Compound  System  Functional  Remark  Result
amorphous In-Ga-Zn-O (In:Ga:Zn = 1:4:1)  Ga atom (neighbours O at 1.89, 1.90 and 1.90 Å; H at 1.88 Å; nearest metal Zn at 3.00 Å; 1.66 Å from the defect) with the most spin in its sphere at an O vacancy holding one H (charge 0; as H on metal; the missing O was bonded to 2 Ga and 1 Zn; nearest metals Ga at 1.7 Å, Ga at 2.0 Å, Zn at 2.2 Å, Ga at 3.3 Å and Ga at 3.3 Å)  r2SCAN meta-GGA  a learned potential made the glass; it may ionize in a larger cell; this form is never the stable one in HSE06  s-projected atomic spin population (PAW sphere) 0.124 electrons; p-electron spin moment of the atom within its PAW sphere 0.071 electrons; local d spin magnetization in the PAW sphere 0.004 electrons
amorphous InGaZnO4  O atom (neighbours Zn at 1.89 Å (which has 4 O), Ga at 1.97 Å (6 O), In at 2.19 Å (6 O), In at 2.34 Å (7 O); 2.52 Å from the defect) at interstitial H (charge 0; as H on metal; nearest metals Zn at 1.8 Å, Zn at 2.3 Å, In at 3.2 Å, Ga at 3.2 Å and In at 3.3 Å)  LAK on r2SCAN geometries  a learned potential made the glass; the structure isn't a minimum in HSE06; this form is never the stable one in HSE06  s-projected atomic spin population (PAW sphere) 0.004 electrons; p-electron spin moment of the atom within its PAW sphere 0.105 electrons
amorphous In-Ga-Zn-O (In:Ga:Zn = 1:2:1)  O atom (neighbours Ga at 1.93 Å (which has 4 O), Ga at 1.96 Å (3 O), Zn at 2.20 Å (5 O), In at 2.29 Å (6 O); 2.67 Å from the defect) at an O vacancy (charge +1; the missing O was bonded to 1 In, 1 Ga and 1 Zn; nearest metals Ga at 1.9 Å, Zn at 2.0 Å, In at 2.9 Å, Ga at 3.1 Å and Ga at 3.2 Å)  LAK on r2SCAN geometries  a learned potential made the glass; this form is never the stable one in HSE06  s-projected atomic spin population (PAW sphere) 0.006 electrons; p-electron spin moment of the atom within its PAW sphere 0.068 electrons
amorphous In-Ga oxide (In:Ga = 1:1)  Ga atom (neighbours O at 1.85, 1.85, 1.93 and 1.96 Å; nearest metal In at 3.05 Å; 1.97 Å from the defect) at an O vacancy holding one H (charge 0; as H on metal; the missing O was bonded to 1 In and 2 Ga; nearest metals In at 1.6 Å, Ga at 2.0 Å, Ga at 2.7 Å, Ga at 3.5 Å and In at 3.7 Å)  r2SCAN meta-GGA  a learned potential made the glass; this form is never the stable one in HSE06  s-projected atomic spin population (PAW sphere) 0.006 electrons; p-electron spin moment of the atom within its PAW sphere 0.019 electrons; local d spin magnetization in the PAW sphere 0.012 electrons
amorphous In-Ga oxide (In:Ga = 3:1)  In atom (neighbours O at 2.12, 2.16, 2.19, 2.24, 2.25 and 2.27 Å; nearest metal Ga at 3.29 Å; 4.89 Å from the defect) at an O vacancy (charge +1; the missing O was bonded to 2 In and 2 Ga; nearest metals Ga at 1.8 Å, Ga at 2.2 Å, In at 2.5 Å, In at 2.6 Å and In at 3.6 Å)  HSE06 on r2SCAN geometries  a learned potential made the glass; it may ionize in a larger cell; this form is never the stable one in HSE06  s-projected atomic spin population (PAW sphere) 0.004 electrons; p-electron spin moment of the atom within its PAW sphere 0.002 electrons; local d spin magnetization in the PAW sphere 0.001 electrons
amorphous Ga-Zn oxide (Ga:Zn = 1:1)  Ga atom (neighbours O at 1.88, 1.89, 1.95, 1.99 and 2.00 Å; nearest metal Ga at 3.11 Å; 5.58 Å from the defect) at an O vacancy holding one H (charge 0; as H on metal; the missing O was bonded to 2 Ga and 1 Zn; nearest metals Zn at 1.9 Å, Ga at 1.9 Å, Ga at 2.3 Å, Zn at 3.3 Å and Ga at 3.3 Å)  HSE06 on r2SCAN geometries  a learned potential made the glass; this form is never the stable one in HSE06  s-projected atomic spin population (PAW sphere) -0.001 electrons; p-electron spin moment of the atom within its PAW sphere -0.002 electrons; local d spin magnetization in the PAW sphere 0.000 electrons
amorphous In-Ga-Zn oxide (In:Ga:Zn = 2:1:3)  O atom (neighbours Ga at 1.80 Å (which has 3 O), Zn at 1.97 Å (4 O), In at 2.12 Å (6 O); 2.76 Å from the defect) at an O vacancy holding one H (charge 0; as H on metal; the missing O was bonded to 2 In, 1 Ga and 1 Zn; nearest metals Zn at 2.1 Å, In at 2.2 Å, In at 2.2 Å, Ga at 2.2 Å and Zn at 3.4 Å)  LAK on r2SCAN geometries  a learned potential made the glass; this form is never the stable one in HSE06  s-projected atomic spin population (PAW sphere) 0.002 electrons; p-electron spin moment of the atom within its PAW sphere 0.047 electrons
non-crystalline In-Ga oxide of metal composition In:Ga = 2:1  O atom (neighbours Ga at 1.89 Å (which has 4 O), In at 2.16 Å (5 O), In at 2.31 Å (6 O), In at 2.35 Å (6 O); 2.71 Å from the defect) at an O vacancy (charge +1; the missing O was bonded to 1 In and 2 Ga; nearest metals Ga at 2.0 Å, In at 2.1 Å, Ga at 2.6 Å, Ga at 2.9 Å and In at 3.6 Å)  LAK on r2SCAN geometries  a learned potential made the glass; the structure isn't a minimum in HSE06; it may ionize in a larger cell; this form is never the stable one in HSE06  s-projected atomic spin population (PAW sphere) 0.005 electrons; p-electron spin moment of the atom within its PAW sphere 0.032 electrons